DFT results

formula; space group; functional; magnetic moment [μB/atom]
Mn2CoSn3; Cmmm; r2SCAN; 1.36